DFT results

PET-OMat-S (machine-learned potential) gives tetragonal Np$_2$Te$_5$ in P4$_2$/nmc, tetragonal (uniaxial [110] strain of +1.5%) a volume of 29.7 Å³/atom.

MS-B86bl predicts that trigonal TiMo$_2$S$_2$Se$_4$ in P3m1, trigonal (uniaxial [1$\bar{1}$00] strain of -1%) has a density of states within about 0.2 eV of the Fermi level of 0.229 states/eV per atom.

DFT (r2SCAN) gives hexagonal SrAu$_2$ in P6/mmm, hexagonal (using the BaAu$_2$ cell parameters) a density of states within about 0.2 eV of the Fermi level of 0.323 states/eV per atom, a mean Fermi velocity of 8.108 10⁵ m/s, a shear modulus (Hill average) of 11.72 GPa, a Young's modulus (Hill average) of 31.82 GPa, an elastic constant C11 of 72.52 GPa and an elastic constant C12 of 58.31 GPa.

PET-MAD-S 1.6 (machine-learned potential) predicts that rhombohedral ordered HgSe$_{0.75}$Te$_{0.25}$ in R3m, rhombohedral has a lowest optical phonon at the zone centre (negative if imaginary) of 18.24 cm⁻¹.

DFT (LDA) predicts that orthorhombic YCrFeCoC in Pmmm, orthorhombic has a volume of 11.6 Å³/atom.

DFT-PBEsol gives orthorhombic Nb$_5$Ir$_7$ in Pmm2, orthorhombic (external pressure of 8 GPa) a volume of 14.9 Å³/atom.

DFT (r2SCAN) predicts that monoclinic NaLiInSbS$_4$ in P2/m, monoclinic has a volume of 20.7 Å³/atom.

r2SCAN+rVV10 predicts that trigonal HfPtS$_3$Te in P3m1, trigonal (uniaxial [0001] strain of +3%) has a mean transverse strain of -0.203 %.

DFT-PBEsol gives rhombohedral Ir$_3$Ge$_4$ in R$\bar{3}$m, rhombohedral a density of states within about 0.2 eV of the Fermi level of 0.365 states/eV per atom.

DFT-PBEsol gives monoclinic EuC$_2$ in C2/c, monoclinic a volume of 15.6 Å³/atom.

optPBE-vdW predicts that rhombohedral Cd$_2$InSbO$_6$ in R3, rhombohedral (remark: without LO-TO splitting) has a highest zone-center phonon frequency of 648 cm-1.

DFT (LDA) gives monoclinic Pd$_2$Cu$_3$Au$_3$ in P2/m, monoclinic (remark: doubtful: it includes the strain energy of another functional's geometry) a formation energy of -0.01 eV/atom.

vdW-DF2 predicts that tetragonal In$_3$P$_2$Sb in I4/mmm, tetragonal (external pressure of 1 GPa) has a volume of 27.2 Å³/atom.

r2SCAN+D3(BJ) gives C10H6Ga2F4N4 in C2/m (+1.5% uniaxial strain along [001]) a calculated smallest direct gap of 4.187 eV.

SevenNet-0 (machine-learned potential) predicts that tetragonal Ir$_4$CoAl$_5$ in P4/mmm, tetragonal (ε$_{biax}$ = +2.4% in the (001) plane) has an energy relative to the unstrained cell of 3.149 meV/atom and a mean in-plane stress, positive in tension of 1.949 GPa.

hybrid DFT (HSE06) gives orthorhombic Hf$_2$B$_3$C in Imm2, orthorhombic a calculated band gap of 0.00 eV.

EAM (force field) predicts that trigonal Ni$_2$Cu$_7$ in P$\bar{3}$1m, trigonal has an elastic constant C44 of 50.55 GPa, a Poisson's ratio (Hill average) of 0.308, a longitudinal speed of sound in a polycrystal of 4.877 km/s, a transverse speed of sound in a polycrystal of 2.570 km/s and an elastic Debye temperature of 377.6 K.

rSCAN predicts that tetragonal CoTi$_3$Cu$_4$ in P4mm, tetragonal (+3.6% shear deformation between [110] and [001]) has a density of states within about 0.2 eV of the Fermi level of 0.965 states/eV per atom.

hybrid DFT (HSE06) predicts that Ta5Ti3 in Im-3m has a volume of 17.6 Å³/atom.

DFT (r2SCAN) gives orthorhombic TaW$_3$Mo$_4$Ru$_4$Pt$_4$ in Immm, orthorhombic (ε$_{biax}$ = -1.5% in the (001) plane) a volume of 14.7 Å³/atom.

DFT (r2SCAN) predicts that rhombohedral IrCo$_2$CuAl$_4$ in R$\bar{3}$m, rhombohedral has a formation energy of -0.56 eV/atom.

DFT (r2SCAN) predicts that tetragonal CaAuIn$_3$ in I4mm, tetragonal has a bulk modulus of 58 GPa.

LAK gives orthorhombic MgGa$_2$O$_4$ in Cmce, orthorhombic a calculated band gap of 2.83 eV.

PET-OMAD-S (machine-learned potential) predicts that orthorhombic SrHfO$_3$ in Cmcm, orthorhombic (uniaxial [100] strain of -2%) has a volume of 20.3 Å³/atom.